Calculated properties

| crystal | space group | case | method | calculated band gap [eV] |
|---|---|---|---|---|
| MnZr5Sb3 | P63/mcm | opposite spins on successive (0001) layers | PBEsol | 0.0 |
| CaAs | P63/mmc | starting from the NiAs-type structure | HSE06 | 0.0 |
| AgLaSeSO8 | P3m1 | (0001) biaxial strain, ε = +1.2% | HSE06 | 4.8 |
| OsCl4 | Cmmm | +2% biaxial strain in the (001) plane | GW (G0W0@r2SCAN) | 2.4 |